Calculated properties

| formula | case | functional | remark | E_TS − E_IS, with the adsorbed state as initial state (IS) [eV] | TS energy relative to separated reactants [eV] |
|---|---|---|---|---|---|
| amorphous SiO2 with 4.1 OH per nm² | reaction OH* + PhSH → SPh* + H2O (PhSH = benzenethiol), 1.45 nm² cell | ωB97M-V//r²SCAN+rVV10 | r2SCAN+rVV10 missed its lab check on barriers; one patch of a glass that a learned potential made; the slab has a lower form | 1.96 | 0.98 |